When 2H-MoSe2 [P63/mmc] is calculated with r²SCAN+rVV10, the ΔE_vac across an isolated layer is 0.00 eV.